According to r2SCAN meta-GGA, the (100) surface of LaCuOS (space group P4/nmm) (5.9 Å film) has a valence band maximum below the vacuum level of 3.60 eV.
At the HSE06 hybrid DFT level, the (11-20) surface of Cd2HgSeTe2 (space group P3m1) (6.8 Å film) shows a valence band maximum below the vacuum level of 5.78 eV.
According to DFT (PBEsol), the (110) surface of 3C-SiC (space group F-43m) (4.6 Å film, hydrogen-capped) has a valence band maximum below the vacuum level of 5.23 eV.
At the r2SCAN+rVV10 level, a sheet of AgBP2S6 (space group C2) (3 layers) shows a valence band maximum below the vacuum level of 5.89 eV.
At the DFT (PBEsol) level, a hexagonal diamond Si(112̄0) slab (space group P6₃/mmc) (3.8 Å film, hydrogen-capped) shows a valence band maximum below the vacuum level of 5.64 eV.
At the LAK level, a CdZnSeTe(112̄0) slab (space group P3m1) (8.5 Å film) shows a valence band maximum below the vacuum level of 5.65 eV.
At the r2SCAN+D3(BJ) level, a sheet of rhombohedral SbI3 (space group R-3) (2 layers) shows a valence band maximum below the vacuum level of 6.24 eV.
According to r2SCAN meta-GGA, a Cd₃SSe₂(100) slab (space group I4̄m2) (8.6 Å film) has a valence band maximum below the vacuum level of 6.04 eV.
According to PBE+D3(BJ), a nanosheet of Sn₄TeS₃Se₄ (space group P3m1) (1 layer) has a valence band maximum below the vacuum level of 5.93 eV.
According to DFT (PBEsol), a B1 PbTe(110) slab (9.1 Å film) has a valence band maximum below the vacuum level of 4.75 eV. In the lab, PbTe (Fm-3m) shows an ionisation energy of 5 eV (sum of gap and electron affinity).
At the DFT (PBE) level, an AgSbSeTe(112̄0) slab (space group P3m1) (8.5 Å film) shows a valence band maximum below the vacuum level of 5.06 eV.
According to rVV10, a nanosheet of WSSe (space group R3m) (1 layer) (remark: doubtful) has a valence band maximum below the vacuum level of 5.16 eV.
At the HSE06@PBE level, a B1 NaCl(110) slab (12.1 Å film) shows a valence band maximum below the vacuum level of 7.33 eV. When NaCl (Fm-3m) is measured, the ionisation energy is 8.54 eV (photoelectric threshold).
At the DFT-LDA level, a sheet of α-SnO (space group P4/nmm) (1 layer) shows a valence band maximum below the vacuum level of 5.75 eV. In the lab, SnO (P4/nmm) shows an ionisation energy of 4.65 eV (film, p-type, measured in air, photoelectron spectroscopy in air).
According to DFT (PBEsol), the (110) surface of NiZnAs2Te2 (space group Pmn21) (8.2 Å film) has a valence band maximum below the vacuum level of 4.93 eV.
According to DFT (PBEsol), the (001) surface of HfOS (space group P213) (5.7 Å film) has a valence band maximum below the vacuum level of 5.80 eV.